Calculated properties

NaPt6Ge4 (P-6m2); GGA-PBEsol; shear modulus of elasticity: 39 GPa; elastic modulus (E): 108 GPa
zircon-type TaBO4; r²SCAN; bulk modulus K: 299 GPa
ZrTaN (P4/nmm); GGA-PBEsol; E_form: -1.26 eV per atom
CaMo2O4 (Fd-3m); r²SCAN+U; atomic volume: 13.7 Å³ per atom
SrPdSn3 (I4mm); r²SCAN; bulk modulus K: 64 GPa
W2B (I4/mcm); r²SCAN; E_form: -0.27 eV per atom; vs experimental value: formation enthalpy = -0.226 eV/atom (tetragonal C16 CuAl2-type, 298 K)
Cs2Ca2TeO6 (C2/m); r²SCAN; atomic volume: 18.7 Å³ per atom
MnCo4Pb6 (Cm); r²SCAN; E_form: 0.34 eV per atom
VMnGa5 (Cmmm), (010) surface; r²SCAN; E_surf: 1.27 J m-2
AcGaO3 (Pm-3m); G₀W₀@r²SCAN; minimum direct G0W0 band gap (r2SCAN starting point): 5.61 eV; Eg,dir − Eg (G0W0 on r2SCAN): 0.11 eV
NaAlSiO4 (Pca21); r²SCAN+rVV10; E_form: -3.00 eV per atom; vs experimental value: NaAlSiO4 (nepheline, P63): formation enthalpy = -2092.1 kJ/mol (298.15 K)
AgZn2GaSe4 (I-42m); r²SCAN; E_form: -0.69 eV per atom